crystal, symmetry, theory, remark, CaRhFeP2–CaRhFeAs2 mixing energy (I-4m2 endmembers as reference) [meV/atom]
CaRhFeAsP, C2, RPA@r2SCAN, doubtful: it includes the strain energy of another functional's geometry, -2.931